Calculated properties

crystal	case	method	r_Sn–C (breaking bond) [angstrom]	Mayer bond order for the Sn-C bond being cleaved	r_H–Br (breaking bond) [angstrom]	Mayer bond order for the H-Br bond being cleaved	length of the developing tin–bromine bond [angstrom]	Mayer bond order (MBO) of the Sn–Br bond being formed
the transition state of the gas-phase protolysis Sn(CH3)4 + HBr → Sn(CH3)3Br + CH4	singlet path	ωB97X-D3(BJ)	2.31	0.65	1.75	0.51	3.24	0.21